vdW-DF-C09 gives Cs4HClBr2 [P2/m] (remark: doubtful) a mh* (harmonic average over directions) of 2.696 mₑ.
OFR2 gives Ba3PbO5 [P-43m] (remark: doubtful) a mh* (harmonic average over directions) of 1.165 mₑ.
DFT (r2SCAN) gives YInPbCl6 [P312, trigonal] a mh* (harmonic average over directions) of 1.922 mₑ.
DFT (r2SCAN) gives RbNa2MnO4 [I-4, tetragonal] (remark: doubtful) a mh* (harmonic average over directions) of 4.205 mₑ.